DFT results

* La3SnO (Pm-3m), -1.6% biaxial strain in the (001) plane: HSE06 volume 25 Å³/atom